DFT results

* amorphous SiO$_2$ with 4.1×10¹⁴ OH/cm², dicobalt hexacarbonyl tert-butylacetylene adsorbed on a full inhibitor layer of (dimethylamino)trimethylsilane (bound by SiMe3(NMe2) + H* → SiC3H9* + C2H7N; 2.8 per nm²), less one molecule per cell,, 1.45 nm² cell: transition-state theory on r2SCAN+rVV10 (remark: not checked against measurements; one patch of a glass that a learned potential made; the slab has a lower form; with estimated vibrations) Arrhenius activation energy of molecular desorption (250 °C) 0.74 eV, log10 of the prefactor of molecular desorption in s⁻¹ (250 °C) 18.9, log10 of the rate constant of molecular desorption in s⁻¹ (150 °C) 10.1, log10 of the rate constant of molecular desorption in s⁻¹ (250 °C) 11.8, log10 of the rate constant of molecular desorption in s⁻¹ (350 °C) 12.9
* bare Cu(111) slab, reaction Ru(tmm)(CO)3 → Ru(tmm)(CO)2* + CO* (Ru(tmm)(CO)3 = tricarbonyl(trimethylenemethane)ruthenium), 0.88 nm² cell: rev-vdW-DF2//r2SCAN+rVV10 (remark: not checked against measurements) reaction energy (from the separated reactants to the adsorbed products) -1.08 eV
* bare Cu(111) versus amorphous Ta2O5 with 4.7 OH per nm², initial uptake of dimethylbis(methylcyclopentadienyl)hafnium with no inhibitor, precursor at 10 Pa: transition-state theory on rev-vdW-DF2//r2SCAN+rVV10 (no better than guessing on published processes) (remark: this method missed its lab check on sticking probabilities; first steps on ideal surfaces, not a film's selectivity; one patch of a glass that a learned potential made; the limits are for a further step that takes 1 s or no time; the slab has a lower form; this approach missed its lab check on selectivity; uptake on Cu(111) may be too high; uptake on Ta2O5 may be too high) lower limit of log10 of the uptake rate on Cu(111) over that on Ta2O5 (150 °C) -9.7, lower limit of log10 of the uptake rate on Cu(111) over that on Ta2O5 (250 °C) -8.7, lower limit of log10 of the uptake rate on Cu(111) over that on Ta2O5 (350 °C) -7.8, upper limit of log10 of the uptake rate on Cu(111) over that on Ta2O5 (150 °C) -6.5, upper limit of log10 of the uptake rate on Cu(111) over that on Ta2O5 (250 °C) -6.5, upper limit of log10 of the uptake rate on Cu(111) over that on Ta2O5 (350 °C) -6.3
* TiN(100) (clean surface), tricarbonyl(trimethylenemethane)ruthenium adsorbed on a full inhibitor layer of methanesulfonic acid (bound by MeSO3H → CH3SO3* + ½ H2; 5.6 per nm²), 1.78 nm² cell: rev-vdW-DF2//r2SCAN+rVV10 (remark: not checked against measurements; its electronic state is in doubt) molecular adsorption energy (negative if bound) -0.33 eV
* amorphous HfO$_2$ with 6.7×10¹⁴ OH/cm², tricarbonyl(cycloheptatriene)molybdenum adsorbed, 1.19 nm² cell: optB88-vdW//r2SCAN+rVV10 (remark: not checked against measurements; one patch of a glass that a learned potential made) molecular adsorption energy (negative if bound) -1.29 eV
* clean distorted cubic-phase TaN(100), H2O adsorbed on a full inhibitor layer of butylphosphonic acid (bound by BuPO3H2 → PC4H10O3* + ½ H2; 5.2 per nm²), 1.54 nm² cell: r2SCAN+rVV10 (remark: the ideal slab's distortion is peculiar to this cell; the reference surface relaxed to a lower form) change in the cell's dipole moment on adsorption (positive if its positive end points outward) 0.00 e Å, change in work function on adsorption 0.00 eV, zero-point correction to the adsorption energy 0.03 eV, harmonic entropy of adsorption (250 °C, 1 bar) -84 J/(mol K)
* a-Si$_3$N$_4$ with 4.3 F/nm² and 4.3 NH/nm², reaction N-H* + Ru(dmbd)(CO)3 → N-Ru(CO)3(dmbd·H)* (Ru(dmbd)(CO)3 = tricarbonyl(2,3-dimethylbutadiene)ruthenium), 1.16 nm² cell, gas at 10 Pa: transition-state theory on r2SCAN+rVV10 (remark: this method missed its lab check on sticking probabilities; its edge-sharing tetrahedra may be unusually reactive; one patch of a glass that a learned potential made; the product can fall back, so it assumes a further step that takes 1 s; the slab has a lower form; with estimated vibrations) log10 of the net rate per site in s⁻¹, ignoring competing reactions (150 °C) -14.9, log10 of the net rate per site in s⁻¹, ignoring competing reactions (250 °C) -13.7, log10 of the net rate per site in s⁻¹, ignoring competing reactions (350 °C) -13.9, log10 of the net rate per site in s⁻¹, ignoring competing reactions (450 °C) -14.1
* amorphous TiO2 with 4.1 OH per nm², carrying the product of O-H* + Mo(MeCp)(CO)2(NO) → O-Mo(CO)2(NO)* + MeCpH, reaction Mo(CO)2(NO)* + H2 → Mo(CO)(NO)(H2)* + CO, 1.46 nm² cell, gas at 10 Pa: transition-state theory on HSE06-D3(BJ)//r2SCAN+rVV10 (remark: not checked against measurements; one patch of a glass that a learned potential made; with estimated vibrations) log10 of the rate constant of the reaction from the adsorbed state in s⁻¹ (250 °C) -5.3
* bare C54 TiSi$_2$(001) surface, (cyclopentadienyl)trimethoxohafnium adsorbed, 1.57 nm² cell: transition-state theory on rev-vdW-DF2//r2SCAN+rVV10 (remark: not checked against measurements; the slab has a lower form) Arrhenius activation energy of molecular desorption (250 °C) 3.19 eV, log10 of the rate constant of molecular desorption in s⁻¹ (150 °C) -15.5, log10 of the rate constant of molecular desorption in s⁻¹ (250 °C) -8.3, log10 of the rate constant of molecular desorption in s⁻¹ (350 °C) -3.3, log10 of the rate constant of molecular desorption in s⁻¹ (450 °C) 0.2
* bare W(110) slab, H2O adsorbed on a full inhibitor layer of diethyl sulfide (bound by Et2S → C2H5S* + C2H5*; 2.7 per nm²), 1.48 nm² cell: RPBE//r2SCAN+rVV10 (remark: r2SCAN+rVV10 missed its lab check on layers' densities and losses; the reference surface relaxed to a lower form) molecular adsorption energy (negative if bound) 0.17 eV
* bare Mo(110) versus 4H-SiC(0001), with one H on each top Si atom, initial uptake of MoCl5 with no inhibitor, precursor at 10 Pa: transition-state theory on rev-vdW-DF2//r2SCAN+rVV10 (no better than guessing on published processes) (remark: this method missed its lab check on sticking probabilities; first steps on ideal surfaces, not a film's selectivity; the limits are for a further step that takes 1 s or no time; this approach missed its lab check on selectivity; uptake on H-terminated SiC is rough; uptake on Mo(110) may be too high) lower limit of log10 of the uptake rate on Mo(110) over that on H-terminated SiC (250 °C) 15.4, lower limit of log10 of the uptake rate on Mo(110) over that on H-terminated SiC (400 °C) 13.0, lower limit of log10 of the uptake rate on Mo(110) over that on H-terminated SiC (550 °C) 11.4, upper limit of log10 of the uptake rate on Mo(110) over that on H-terminated SiC (250 °C) 21.9, upper limit of log10 of the uptake rate on Mo(110) over that on H-terminated SiC (400 °C) 18.0, upper limit of log10 of the uptake rate on Mo(110) over that on H-terminated SiC (550 °C) 15.5
* product state of O-H* + Mo(PhEt)2 → O-Mo(PhEt)(PhEt·H)* on a-Ta$_2$O$_5$ at 4.7 OH nm⁻², reaction Mo(PhEt)(PhEt·H)* + H2 → MoH(PhEt)* + PhEt·H2, 1.27 nm² cell, gas at 10 Pa: transition-state theory on r2SCAN+rVV10 (remark: not checked against measurements; a lower path may exist; a structure isn't fully relaxed; includes a rearrangement of the surface; one patch of a glass that a learned potential made; the precursor's own reaction is doubtful; the reference surface isn't in its lowest form; the saddle may be that of another motion; the slab has a lower form; the surface rearranged as it relaxed) Arrhenius activation energy of the reaction from the adsorbed state (250 °C) 1.04 eV, log10 of the prefactor of the reaction from the adsorbed state in s⁻¹ (250 °C) 13.3, log10 of the rate constant of the reaction from the adsorbed state in s⁻¹ (250 °C) 3.3
* amorphous Al$_2$O$_3$ with 7.2×10¹⁴ OH/cm², reaction O-[C3H9Si]* + MoO2(acac)2 → O-MoO(acac)2(O[C3H9Si])* (MoO2(acac)2 = bis(acetylacetonato)dioxomolybdenum) at a full inhibitor layer of (dimethylamino)trimethylsilane (bound by SiMe3(NMe2) + H* → SiC3H9* + C2H7N; 2.7 per nm²), less one molecule per cell,, 1.11 nm² cell: HSE06-D3(BJ)//r2SCAN+rVV10 (remark: not checked against measurements; one patch of a glass that a learned potential made; the slab has a lower form) reaction energy (from the separated reactants to the adsorbed products) -1.07 eV
* amorphous RuO$_2$ film on Ru(0001) bearing 3.8 OH/nm² (model of the native oxide on Ru), H2 adsorbed on a full inhibitor layer of aniline (bound by aniline + OH* → C6H6N* + H2O; 3.8 per nm²), 1.57 nm² cell, gas at 10 Pa: transition-state theory on rev-vdW-DF2//r2SCAN+rVV10 (remark: r2SCAN+rVV10 missed its lab check on layers' densities and losses; its electronic state is in doubt; one patch of a glass that a learned potential made) log10 of the equilibrium fractional coverage by the intact molecule, ignoring reactions (250 °C) -8.6
* bare Ru(0001), bis(ethylcyclopentadienyl)ruthenium adsorbed on a full inhibitor layer of benzenethiol (bound by PhSH → C6H5S* + ½ H2; 1.9 per nm²), 1.57 nm² cell, gas at 10 Pa: transition-state theory on rev-vdW-DF2//r2SCAN+rVV10 (remark: not checked against measurements; with estimated vibrations) log10 of the equilibrium fractional coverage by the intact molecule, ignoring reactions (250 °C) -8.6
* bare Mo(110) slab, reaction CoCp(CO)2 → C7H4CoO2* + H* (by C-H scission; CoCp(CO)2 = dicarbonyl(cyclopentadienyl)cobalt), 1.12 nm² cell, gas at 10 Pa: transition-state theory on optB88-vdW//r2SCAN+rVV10 (remark: r2SCAN+rVV10 missed its lab check on sticking probabilities; a structure isn't fully relaxed; assumes that the H is carried off; the adsorbed molecule has a nearly broken bond; with estimated vibrations) log10 of the net rate per site in s⁻¹, ignoring competing reactions (150 °C) 4.1, log10 of the net rate per site in s⁻¹, ignoring competing reactions (250 °C) 4.2, log10 of the net rate per site in s⁻¹, ignoring competing reactions (350 °C) 4.2, log10 of the net rate per site in s⁻¹, ignoring competing reactions (450 °C) 4.2
* bare Rh(111) slab, MoO2Cl2 adsorbed on a full inhibitor layer of (dimethylamino)trimethylsilane (bound by SiMe3(NMe2) → SiC5H14N* + ½ H2; 2.0 per nm²), 0.99 nm² cell: r2SCAN+rVV10 (remark: r2SCAN+rVV10's magnetism here may be an artefact) shortest distance from the molecule's Cl to the surface's Rh 2.49 Å, shortest distance from the molecule's O to the surface's Rh 2.06 Å, shortest distance from the molecule's Mo to the surface's Rh 2.41 Å, height of the precursor's Mo above the undisturbed layer's top heavy atom -2.4 Å, net Bader charge of the adsorbed molecule -0.78 e
* hydroxylated hexagonal La2O3(0001), with 10.0 OH per nm², reaction O-H* + Ru(EtCp)2 → O-Ru(EtCp)* + EtCpH (Ru(EtCp)2 = bis(ethylcyclopentadienyl)ruthenium) at a full inhibitor layer of aniline (bound by aniline + OH* → C6H6N* + H2O; 3.3 per nm²), less one molecule per cell,, 1.20 nm² cell: optB88-vdW//r2SCAN+rVV10 (remark: not checked against measurements; other bonds change too; the slab has a lower form; the surface has many forms, and lower ones may exist) reaction energy (from the separated reactants to the adsorbed products) 1.04 eV, reaction energy (from the separated reactants to the separated products) 1.47 eV
* hydroxylated monoclinic ZrO2(-111), with 4.5 bridging OH per nm², carrying the product of O-H* + Mo(MeCp)(CO)2(NO) → O-Mo(CO)2(NO)* + MeCpH, H2 adsorbed, 1.33 nm² cell: ωB97M-V//r2SCAN+rVV10 (remark: not checked against measurements; the reference surface relaxed to a lower form) molecular adsorption energy (negative if bound) -0.08 eV
* amorphous MoO3 with 4.1 OH per nm² (a model of molybdenum's native oxide), carrying the product of O-H* + Ru(EtCp)(NC4H4) → O-Ru(EtCp)* + pyrrole, reaction Ru(EtCp)* + H2 → RuH(EtCp)* + H* (with that H on an atom that held the fragment), 1.46 nm² cell: HSE06-D3(BJ)//r2SCAN+rVV10 (remark: not checked against measurements; from a constrained structure, not a true saddle; one patch of a glass that a learned potential made; the precursor's own reaction is doubtful) activation barrier (from the adsorbed state) 0.68 eV, transition-state energy (relative to the separated reactants) 0.54 eV
* bare NiSi(010), in the setting Pnma, whose b is the shortest axis, reaction [C4H9S]* + Ru(EtCp)2 → EtCp* + [C4H9S]Ru(EtCp) (Ru(EtCp)2 = bis(ethylcyclopentadienyl)ruthenium) at a full inhibitor layer of butanethiol (bound by BuSH → C4H9S* + H*; 4.4 per nm²), less one molecule per cell,, 1.13 nm² cell, gas at 10 Pa: transition-state theory on r2SCAN+rVV10 (remark: not checked against measurements; from a constrained structure, not a true saddle; the reference layer relaxed to a lower form; the slab has a lower form; with estimated vibrations) Arrhenius activation energy of the reaction from the adsorbed state (250 °C) 3.41 eV, log10 of the prefactor of the reaction from the adsorbed state in s⁻¹ (250 °C) 13.0, log10 of the rate constant of the reaction from the adsorbed state in s⁻¹ (250 °C) -19.8, log10 of the reaction probability per collision (250 °C) -33.0
* OH-terminated wz-CoO(0001), 5.7 bridge-bonded OH per nm², a model for cobalt's native oxide, reaction O-H* + Hf(NMe2)4 → O-Hf(NMe2)3* + HNMe2 (Hf(NMe2)4 = tetrakis(dimethylamido)hafnium) at a full inhibitor layer of butylphosphonic acid (bound by BuPO3H2 → PC4H10O3* + H*; 2.8 per nm²), less one molecule per cell,, 1.40 nm² cell: rev-vdW-DF2//r2SCAN+rVV10 (remark: not checked against measurements; from a constrained structure, not a true saddle; the true top may be higher; this method nearly closes the oxide's gap) transition-state energy (relative to the separated reactants) -0.81 eV